DFT results

Within SevenNet-0 (machine-learned potential), epsilon-iron monosilicide (No. 198) is found to have a min. optical phonon freq. at Γ (imag. as negative) of 118.2 cm⁻¹. BaSrZr2O6 (P4/mmm) was studied in SCAN, where its calculated band gap equals 3.7 eV. Within DFT-LDA, PbGeO2 (No. 99) is found to have an elastic stiffness constant C13 of 21.65 GPa, an elastic stiffness constant C33 of 56.14 GPa, an elastic stiffness constant C44 of 28.23 GPa and a Poisson's ratio (Voigt–Reuss–Hill average) of 0.278. AlInPAs (No. 25) (ε_biax = -1.5% in the (001) plane) was studied in MACE-MPA-0 (machine-learned potential), where its volume per atom equals 24 Å^3/atom.